DFT results

compound & space group & case & theory & remark & result \\
\hline
Ga2GeSb2Te7 & P-3m1 & - & r²SCAN+rVV10 & without LO-TO splitting & highest phonon wavenumber at q = 0 (without LO–TO splitting) 185 cm^-1 \\
Ba2SrZrAl2O9 & P-3m1 & - & HSE06 & - & N(E) within ~0.4 eV of EF 0.480 states/eV per atom; maximum phonon frequency at Γ (simulation cell) 743.6 cm^-1; Sr3ZrAl2O9–Ba3ZrAl2O9 mixing energy (P-3m1 endmembers as reference) 0.633 meV per atom \\
PdAuNiSn2 & P3m1 & - & PET-OMat-S (machine-learned potential) & - & volume 19 A^3/atom \\
SnGe4Si & Imm2 & - & GFN1-xTB (tight binding) & - & θD^el 277.5 K \\
Y2RuSi2 & P4/mbm & - & PBEsol & - & volume 19 A^3/atom \\
Sc2InN3 & P-3m1 & - & G0W0+BSE & - & index of refraction n at a wavelength of 589 nm accounting for electron-hole attraction 3.136 \\
RuRh2 & Immm & - & LDA & - & volume 13 A^3/atom \\
W5Mo3 & Pm & - & PBEsol & - & bulk modulus B 301 GPa \\
TaPdAl & I4mm & - & r2SCAN & - & volume 15 A^3/atom \\
Hf3NbNi2 & Fmm2 & - & LDA & - & volume 16 A^3/atom \\
Pb4SnTe5 & R-3m & -3% equibiaxial strain in (0001) & GFN1-xTB (tight binding) & without LO-TO splitting & highest phonon wavenumber at q = 0 (without LO–TO splitting) 202 cm^-1 \\
BaGa2Se2Te2 & Cccm & - & LDA & - & hole conductivity effective mass (directional harmonic mean) 0.617 m₀ \\